Simulation summary

1. C8H13NO3 (P-1): r²SCAN+rVV10 formation enthalpy -0.29 eV atom⁻¹
2. Co2Pd2Pt (Immm, orthorhombic): DFT (r2SCAN) formation enthalpy -0.04 eV atom⁻¹
3. RbFeTeO6 (P312, trigonal): r²SCAN+U formation enthalpy -1.31 eV atom⁻¹
4. IrO2F (Cc, monoclinic): DFT (r2SCAN) formation enthalpy -1.02 eV atom⁻¹